When La3YPt8 in R3m is calculated with r2SCAN meta-GGA, the hyperbolic bandwidth is 0.00 eV and the average interband ε₂ between 800 and 2500 nm is 46.
When TiBi4 in P4/mcc is calculated with r2SCAN+rVV10, the hyperbolic bandwidth is 0.00 eV and the average interband ε₂ between 800 and 2500 nm is 40.
We ran r2SCAN meta-GGA on Sc2Zn5Ga in No. 63 and found that its hyperbolic bandwidth is 0.00 eV and its average interband ε₂ between 800 and 2500 nm is 45.
We ran r2SCAN meta-GGA on Pd3AuSb6Te2 in No. 148 and found that its hyperbolic bandwidth is 0.00 eV and its average interband ε₂ between 800 and 2500 nm is 39.